DFT results

compound & space group & system & method & result \\
\hline
antiperovskite Co$_{3}$CuN & - & neutral vacant copper site, calculated in a cell of 35 atoms & PBEsol+DMFT & largest lasting moment of a d shell in the paramagnet 0.876 μB; largest instantaneous moment of a d shell 1.605 μB \\
Li$_{2}$TeI$_{6}$ & No. 148 & - & PET-MAD-S 1.6+D3(BJ) (machine-learned potential) & lowest optical phonon at the zone centre (negative if imaginary) 54.26 cm⁻¹ \\